## GaAlSe3 [R3c], (11-20) surface, 9.7 Å film
GW (G₀W₀@r2SCAN) results
remark: doubtful: the cells may differ in a second way, such as a distortion that only some of them made, so their differences needn't come from the stated change
computed band gap: 3.07 eV

## ScTiPd2 [P4/mmm], (110) surface, 8.9 Å film
r2SCAN results
computed band gap: 0.00 eV

## L10 VRh(110), 21.0 Å film
r2SCAN results
computed band gap: 0.00 eV

## Mo4W2Si3 [C2]
mBEEF results
computed band gap: 0.00 eV

## ErNiC2 [Amm2]
HSE06 results
computed band gap: 0.00 eV

## Ti2V2Cr [Fmmm]
HSE06 results
computed band gap: 0.00 eV

## HfZrCoNi [Amm2], (110) surface, 7.6 Å film
HSE06 results
computed band gap: 0.00 eV

## HgBiAs, thin (11-20)-oriented layer, about 8 Å thick
HSE12s results
computed band gap: 0.84 eV